DFT results

- SrSiO3 (P212121): SevenNet-0+D3(BJ) (machine-learned potential) (remark: without LO-TO splitting) top optical phonon 1017 cm⁻¹